{"compound": "AlInSrSe4", "space_group": "P4/nbm", "method": "r²SCAN+rVV10, without spin-orbit coupling, at 300 K", "electron DOS mass [m_e]": 0.31, "hole density-of-states effective mass [m_e]": 3.04}
{"compound": "bismuth tungstate (Bi2WO6)", "space_group": "Aea2", "method": "r²SCAN+rVV10", "electron DOS mass [m_e]": 2.92, "hole density-of-states effective mass [m_e]": 5.68, "smallest vertical gap to the next band up among states near the conduction band edge [eV]": 0.99, "minimum directional electron effective mass [m_e]": 0.68, "largest principal value of the conduction-band effective mass tensor [m_e]": 47.29, "magnitude of the exchange splitting of the conduction band edge [eV]": 0.00}
{"compound": "HfGeO4", "space_group": "I41/a", "method": "DFT (r2SCAN)", "electron DOS mass [m_e]": 2.55, "hole density-of-states effective mass [m_e]": 9.83, "smallest vertical gap to the next band up among states near the conduction band edge [eV]": 0.63, "minimum directional electron effective mass [m_e]": 0.68, "largest principal value of the conduction-band effective mass tensor [m_e]": 2.21, "magnitude of the exchange splitting of the conduction band edge [eV]": 0.00}
{"compound": "LiLuS2", "space_group": "R-3m", "method": "r²SCAN+rVV10", "electron DOS mass [m_e]": 1.15, "hole density-of-states effective mass [m_e]": 2.40, "smallest vertical gap to the next band up among states near the conduction band edge [eV]": 2.91, "minimum directional electron effective mass [m_e]": 0.41, "largest principal value of the conduction-band effective mass tensor [m_e]": 0.55, "magnitude of the exchange splitting of the conduction band edge [eV]": 0.00}
{"compound": "Be3SrO4", "space_group": "P-62c", "method": "r²SCAN+rVV10", "electron DOS mass [m_e]": 0.51, "hole density-of-states effective mass [m_e]": 3.22, "smallest vertical gap to the next band up among states near the conduction band edge [eV]": 0.58, "minimum directional electron effective mass [m_e]": 0.48, "largest principal value of the conduction-band effective mass tensor [m_e]": 0.60, "magnitude of the exchange splitting of the conduction band edge [eV]": 0.00}
{"compound": "ZnSiAsP", "space_group": "I212121", "method": "r²SCAN+rVV10", "electron DOS mass [m_e]": 0.67, "hole density-of-states effective mass [m_e]": 0.57, "smallest vertical gap to the next band up among states near the conduction band edge [eV]": 0.29, "minimum directional electron effective mass [m_e]": 0.27, "largest principal value of the conduction-band effective mass tensor [m_e]": 1.04, "magnitude of the exchange splitting of the conduction band edge [eV]": 0.00}
{"compound": "Nd2SiS5", "space_group": "P21/c", "method": "a calculation of effective masses (r²SCAN on HSE06's structure, without spin-orbit coupling)", "electron DOS mass [m_e]": 2.32, "hole density-of-states effective mass [m_e]": 2.17, "avg. mh* [m_e]": 1.74, "smallest vertical gap to the next band up among states near the conduction band edge [eV]": 0.00, "minimum directional electron effective mass [m_e]": 1.51, "largest principal value of the conduction-band effective mass tensor [m_e]": 1.92}
{"compound": "InMgCuTe3", "space_group": "Cm", "method": "r²SCAN+rVV10", "electron DOS mass [m_e]": 0.13, "hole density-of-states effective mass [m_e]": 1.27, "smallest vertical gap to the next band up among states near the conduction band edge [eV]": 1.60, "minimum directional electron effective mass [m_e]": 0.13, "largest principal value of the conduction-band effective mass tensor [m_e]": 0.16, "magnitude of the exchange splitting of the conduction band edge [eV]": 0.00}